Computed values

La2Y3LiS8 (space group #1) was studied in r2SCAN+SOC (remark: doubtful: the cell and its end members may not have kept one structure), where its excess enthalpy over a mechanical mixture of I-4 La5LiS8 and I-4 Y5LiS8 equals 15.13 meV per atom.